DFT results

[DD-r²SCAN] m-hafnium oxide, Ta interstitial, μ_tot(q = +4) = 1 μB, μ_tot(q = +3) = 0 μB (remark: the spin is unsure; an unsure charge correction; such values missed their lab check): Franck–Condon shift d_FC in charge state +4, from the geometry of charge state +3 = 0.81 eV, electron–phonon coupling strength (Huang–Rhys factor) in charge state +4, from the geometry of charge state +3 = 18, effective phonon frequency ħΩ for charge state +4 in the +4/+3 configuration coordinate diagram = 37 meV, Franck–Condon shift d_FC in charge state +3, from the geometry of charge state +4 = 0.79 eV, electron–phonon coupling strength (Huang–Rhys factor) in charge state +3, from the geometry of charge state +4 = 18, effective phonon frequency ħΩ for charge state +3 in the +4/+3 configuration coordinate diagram = 35 meV